DFT results

formula  symmetry  system  functional  remark  result
Nb<sub>2</sub>Se<sub>5</sub>  P2/m, monoclinic  -  TPSS  -  density of states within about 0.2 eV of the Fermi level 0.626 states/eV per atom
Ag<sub>2</sub>NiPd  Pmmm, orthorhombic  under biaxial strain of +1.6% in the (010) plane, other dimensions fixed  PBE  -  density of states within about 0.2 eV of the Fermi level 1.018 states/eV per atom; spin polarisation near the Fermi level -59.97 %; largest spin moment on one atom 0.475 μB; energy relative to the unstrained cell 6.292 meV/atom; mean in-plane stress, positive in tension 3.901 GPa
ReSeTe  -  ultrathin sheet  r²SCAN  -  density of states within about 0.2 eV of the Fermi level 0.736 states/eV per atom
MoTaW<sub>2</sub>  Pmmm, orthorhombic  -  r²SCAN  -  density of states within about 0.2 eV of the Fermi level 0.379 states/eV per atom; mean Fermi velocity 7.837 10⁵ m/s
AgAl<sub>4</sub>Cu  Cmmm, orthorhombic  -  PBE  -  density of states within about 0.2 eV of the Fermi level 0.309 states/eV per atom
Hg<sub>2</sub>SeTe  C2/m, monoclinic  constrained to the Pb<sub>2</sub>SeTe lattice  rev-vdW-DF2  -  density of states within about 0.2 eV of the Fermi level 0.205 states/eV per atom
NbSe<sub>3</sub>TeW  P3m1, trigonal  biaxially strained by -3% in the (0001) plane  PBE+D3(BJ)  -  density of states within about 0.2 eV of the Fermi level 0.911 states/eV per atom; energy relative to the unstrained cell 20.91 meV/atom; mean in-plane stress, positive in tension -4.265 GPa
Ta4WN5  P-6m2  +1% uniaxial strain along [0001]  PBEsol  -  density of states within about 0.2 eV of the Fermi level 0.250 states/eV per atom; energy relative to the unstrained cell 2.296 meV/atom; uniaxial stress, positive in tension 6.595 GPa
1T-tantalum disulphide  -  -  MS2  -  density of states within about 0.2 eV of the Fermi level 0.457 states/eV per atom; mean Fermi velocity 5.686 10⁵ m/s
Ba<sub>2</sub>NbO<sub>6</sub>Sn  P4/mmm, tetragonal  -  PBE  doubtful  density of states within about 0.2 eV of the Fermi level 0.134 states/eV per atom
Si<sub>6</sub>Ta<sub>2</sub>Ti  C222, orthorhombic  -  PBE  -  density of states within about 0.2 eV of the Fermi level 0.244 states/eV per atom
GeNi<sub>2</sub>Pd<sub>2</sub>Si<sub>3</sub>  Pm, monoclinic  biaxially strained by -1% in the (001) plane  BLYP  -  density of states within about 0.2 eV of the Fermi level 0.334 states/eV per atom